{"formula": "F2 Li1 Pd1", "sg": "No. 166", "xc": "DFT-r2SCAN", "bulk resistivity at room temperature [micro-ohm cm]": 9.2}
{"formula": "Al4 La1 Ni1", "sg": "No. 63", "xc": "DFT-r2SCAN", "bulk resistivity at room temperature [micro-ohm cm]": 24.4}
{"formula": "Ti6BeTe2", "sg": "P-62m", "xc": "DFT-r2SCAN", "bulk resistivity at room temperature [micro-ohm cm]": 138.4}
{"formula": "Rh3 S2 Tl2", "sg": "No. 166", "xc": "DFT-r2SCAN", "bulk resistivity at room temperature [micro-ohm cm]": 91.9}
{"formula": "Ac1 Ga2", "sg": "No. 191", "xc": "DFT-r2SCAN", "bulk resistivity at room temperature [micro-ohm cm]": 53.4}
{"formula": "As1 Ir1 Sr1", "sg": "No. 198", "xc": "DFT-PBEsol", "bulk resistivity at room temperature [micro-ohm cm]": 45.4}
{"formula": "H1 In1 Pd3", "sg": "No. 221", "xc": "DFT-PBEsol", "bulk resistivity at room temperature [micro-ohm cm]": 13.7}
{"formula": "Al2 Be1 Si1 Th2", "sg": "No. 44", "xc": "DFT-r2SCAN", "bulk resistivity at room temperature [micro-ohm cm]": 22.1}